In2GaAl2N5 in Cm by r2SCAN+rVV10 (remark: doubtful: it includes the strain energy of another functional's geometry) => mixing enthalpy with respect to Cm Ga3Al2N5 and Cm In3Al2N5 10.23 meV/atom